First-principles data

DFT-PBEsol predicts that the (110) facet of tetragonal Ti5Ru4Zn [P4/mmm] (d_slab = 8.6 Å) has an E_surf of 2.59 J m-2.
AM05 gives a rhenium-for-nickel substitution (Re_Ni) in trigonal Ni2In3 [P-3m1] (substituted fraction x = 1/12) (remark: doubtful: it includes the strain energy of another functional's geometry) a substitution energy of 2.30 eV.